Computed values

According to r²SCAN+D3(BJ)+SOC, RbZnScBr6 (space group P312) has a hole mass (harmonic mean over directions) of 1.317 m_e.
At the r²SCAN-L level, the cesium potassium sodium telluride CsKNa₂Te₂ (space group P-3m1) shows a hole mass (harmonic mean over directions) of 0.776 m_e.
At the DFT (LDA) level, the magnesium mercury zinc telluride MgHg₂ZnTe₄ (space group I-42m) shows a hole mass (harmonic mean over directions) of 0.092 m_e.
According to DFT (r2SCAN), the lanthanum tantalum vanadium oxide La₂TaVO₈ (space group I-4m2) (remark: doubtful) has a hole mass (harmonic mean over directions) of 1.748 m_e.
At the SCAN+rVV10 level, Al₂InP₂As (space group Imm2) (remark: doubtful) shows a hole mass (harmonic mean over directions) of 0.523 m_e.
According to DFT (r2SCAN), the cesium potassium telluride CsKTe (space group P4/nmm) has a hole mass (harmonic mean over directions) of 1.596 m_e.
At the DFT (r2SCAN) level, Ga₄BSb₅ (space group I-4) shows a hole mass (harmonic mean over directions) of 0.093 m_e.
According to DFT-PBEsol, the strontium hafnium lead oxide Sr₄HfPbO₈ (space group P2/m) has a hole mass (harmonic mean over directions) of 2.314 m_e, a shear modulus (Hill average) of 54.04 GPa, a Young's modulus (Hill average) of 139.5 GPa, a highest zone-centre vibration of the computed cell of 617.2 cm⁻¹, an energy of mixing from Sr2HfO4 and Sr2PbO4 in the Pbam structure of 5.640 meV/atom and a Poisson's ratio (Hill average) of 0.290.